How well do first-principles methods describe CrH (P63/mmc)?

Formation energy: calculated: r²SCAN 0.043 eV/atom | experiment: -6 kJ/mol, or -0.031 eV/atom (formation enthalpy, 298 to 423 K)
Bulk modulus: calculated: r²SCAN 84 GPa | experiment: 248 GPa (298 K, DAC XRD compression)